formula, symmetry, system, theory, remark, result
W2Co2BP, Pmn21, -, TPSS, doubtful: it includes the strain energy of another functional's geometry, energy of formation -0.45 eV/atom
SrZnNF, "P4/nmm, no. 129", -, AM05, -, volume 14.1 Å³/atom
PtPdSi₂, "Pmc2₁, no. 26", -, PBE, -, lattice constant a 3.558 Å; lattice constant b 6.085 Å; lattice constant c 5.623 Å; density 9.757 g/cm³; mean distance to the nearest neighbour 2.447 Å; shortest distance between two atoms 2.428 Å
ordered Si₀.₅Ge₀.₁Sn₀.₄, "R3m, no. 160", -, r2SCAN, -, density of states within about 0.4 eV of the Fermi level 0.033 states/eV per atom
GaAlO₃(11-20) surface, "R3m, no. 160", 7.7 Å thick film, PBEsol, -, mean distance to the nearest neighbour 1.837 Å; distance between the film's outermost nuclei 7.500 Å; shortest distance between two atoms 1.706 Å
alpha-quartz BeF2, P3121, "(0001) surface, 5.3 Å film", PBE, -, ionization energy 9.60 eV
RuMoIr2Si8, P2/m, -, PW91, -, density of states within about 0.4 eV of the Fermi level 0.376 states/eV per atom
SrCuNiAs2, I-4m2, "Ge substituting for As, 1 in 10", PBE, -, density of states within about 0.4 eV of the Fermi level 0.463 states/eV per atom
SnGeSe2, P21/m, "sheet, 1 layer", HSE06@PBE, doubtful, electron affinity 3.09 eV
MgZn₂O₃(11-20) surface, "P3m1, no. 156", 4.9 Å thick film, HSEsol, -, ionization energy 6.73 eV
silver aluminum telluride (AgAlTe₂), "P3m1, no. 156", "(11-20) slab, 8.8 Å thick film", PBE, doubtful: it includes the strain energy of another functional's geometry, surface energy 0.00 J/m2
In4B2P3As3, Cm, -, r2SCAN, -, mean distance from B to its 4 nearest neighbours 2.123 Å